DFT results

Ni6CoPt (P-6m2) was studied in MACE-MPA-0 (machine-learned potential), where its polycrystalline transverse sound velocity equals 2.819 km/s and its ΘD (elastic) equals 414.9 K.
LaYCu4Si4 (Cmmm) was studied in MACE-MPA-0 (machine-learned potential), where its polycrystalline transverse sound velocity equals 3.328 km/s and its ΘD (elastic) equals 430.6 K.
Within MACE-MPA-0 (machine-learned potential), Mn4Ni5PdCu2 (I4mm, tetragonal) is found to have a polycrystalline transverse sound velocity of 2.562 km/s and a ΘD (elastic) of 367.8 K.
Within PBEsol, Sr3Au2Pb4 (C2/m, monoclinic) is found to have a polycrystalline transverse sound velocity of 1.400 km/s and a ΘD (elastic) of 150.7 K.
ZnCd4SeS4 (P1, triclinic) was studied in PET-MAD-S 1.6 (machine-learned potential), where its polycrystalline transverse sound velocity equals 1.942 km/s and its ΘD (elastic) equals 223.6 K.
HfTiN2Se (C2/m, monoclinic) was studied in PET-OMat-S (machine-learned potential), where its polycrystalline transverse sound velocity equals 2.992 km/s and its ΘD (elastic) equals 410.3 K.
Within PBEsol, Sc8Sn2SeS5 (Immm, orthorhombic) is found to have a polycrystalline transverse sound velocity of 3.306 km/s and a ΘD (elastic) of 408.8 K.
Y6Ga2Se9S3 (P1, triclinic) was studied in MACE-MPA-0 (machine-learned potential), where its polycrystalline transverse sound velocity equals 2.222 km/s and its ΘD (elastic) equals 250.5 K.
Within r2SCAN, Hf2TiSiGe (Pmc2_1, orthorhombic) is found to have a polycrystalline transverse sound velocity of 3.284 km/s and a ΘD (elastic) of 416.7 K.
Within PBEsol, PtAuAg2 (C2/m, monoclinic) is found to have a polycrystalline transverse sound velocity of 1.692 km/s and a ΘD (elastic) of 224.8 K.
Within PBEsol, Cr3Al4 (I4/mmm, tetragonal) is found to have a polycrystalline transverse sound velocity of 4.547 km/s and a ΘD (elastic) of 634.1 K.
Sc8Au6InSn (C2/m, monoclinic) was studied in PET-OMAD-S (machine-learned potential), where its polycrystalline transverse sound velocity equals 1.801 km/s and its ΘD (elastic) equals 224.0 K.
Within PET-OMat-S+D3(BJ) (machine-learned potential), Mg2Ge2SbAs3 (C2) is found to have a polycrystalline transverse sound velocity of 2.288 km/s and a ΘD (elastic) of 257.1 K.
Within PET-OMat-S (machine-learned potential), MnFeCo6Ga4 (I4/mmm, tetragonal) is found to have a polycrystalline transverse sound velocity of 2.974 km/s and a ΘD (elastic) of 433.7 K.
Within PET-OMat-S (machine-learned potential), U3Ru2RhSn3 (P-6, hexagonal) is found to have a polycrystalline transverse sound velocity of 1.700 km/s and a ΘD (elastic) of 207.1 K.
Ni2CuSn (Pmmm, orthorhombic) was studied in PBEsol, where its polycrystalline transverse sound velocity equals 2.510 km/s and its ΘD (elastic) equals 358.4 K.